Simulation summary

GaVC₂ [No. 186], (101̄0) surface plane, 14.3 Å film
functional: DFT-PBE
surface energy: 1.62 J/m2

PtS₂ [No. 58], (001) surface plane, 7.4 Å film
functional: revPBE
surface energy: -0.15 J/m2

Be₃Mn [No. 221], (111) surface plane, 11.2 Å film
functional: DFT-PBEsol
surface energy: 2.78 J/m2

CoNiSi4 [R-3m], (11-20) surface, 3.8 Å film
functional: DFT-PBEsol
surface energy: 1.73 J/m2

Sr₂NiWO₆ [No. 87], (100) surface plane, 5.6 Å film
functional: DFT-PBE
remark: not the ground state
surface energy: 0.79 J/m2

In [No. 229], (110) surface plane, 16.2 Å film
functional: PBE+D3
remark: doubtful: it includes the strain energy of another functional's geometry
surface energy: 0.46 J/m2
experimental value: In (I4/mmm): mean surface energy = 0.6 J/m²

ordered Li₂Ge₀.₅Si₀.₅S₃ [No. 8], (010) surface plane, 11.8 Å film
functional: DFT-PBE
surface energy: 0.22 J/m2

ordered Hf₀.₅Ti₀.₅Si₂ [No. 38], (010) surface plane, 3.6 Å film
functional: DFT-PBEsol
surface energy: 2.24 J/m2

hexagonal Pd₂Si, (101̄0) surface plane, 22.2 Å film
functional: DFT (LDA)
surface energy: 1.87 J/m2

orthorhombic PdSi, (001) surface plane, 12.2 Å film
functional: SevenNet-0 (machine-learned potential)
surface energy: 1.13 J/m2

AuIn [No. 123], (110) surface plane, 13.4 Å film
functional: DFT-r2SCAN
remark: doubtful: it includes the strain energy of another functional's geometry
surface energy: 0.43 J/m2

Nb₂V₂CN₃ [No. 8], (010) surface plane, 6.1 Å film
functional: DFT-PBE
surface energy: 2.20 J/m2

InGaAsBi [R3m], (11-20) surface, 4.5 Å film
functional: DFT-PBE
surface energy: 0.29 J/m2

ordered Mg₀.₇₅Zn₀.₂₅S [No. 166], (112̄0) surface plane, 3.6 Å film
functional: DFT-PBEsol
surface energy: 0.42 J/m2

GeZrO₄ [No. 11], (010) surface plane, 5.6 Å film
functional: DFT-PBE
surface energy: 0.96 J/m2

LiInSe2 [Pna21], (010) surface, 17.1 Å film
functional: MACE-MPA-0+D3(BJ) (machine-learned potential)
surface energy: 0.56 J/m2

HgTe [P3221], (10-10) surface, 5.5 Å film
functional: DFT-r2SCAN
remark: doubtful: it includes the strain energy of another functional's geometry
surface energy: 0.38 J/m2

CaF2-type CoSi₂, (110) surface plane, 5.6 Å film
functional: SevenNet-0 (machine-learned potential)
surface energy: 0.99 J/m2

HfZr₂Ni₃Al₃ [No. 38], (010) surface plane, 17.7 Å film
functional: DFT-PBEsol
surface energy: 2.33 J/m2

HfWC [No. 156], (112̄0) surface plane, 7.7 Å film
functional: DFT-PBEsol
surface energy: 3.23 J/m2

PtNiSi₂ [No. 31], (100) surface plane, 3.5 Å film
functional: SevenNet-0 (machine-learned potential)
surface energy: 1.19 J/m2

Sc3InN4 [P4/mmm], (110) surface, 4.6 Å film
functional: r2SCAN+D3(BJ)-ATM
surface energy: 1.39 J/m2

Si₂CGe [No. 160], (112̄0) surface plane, 8.4 Å film
functional: MACE-MPA-0 (machine-learned potential)
surface energy: 0.68 J/m2

BiSeI [Pnma], (010) surface, 8.4 Å film
functional: DFT-PBE
surface energy: 0.18 J/m2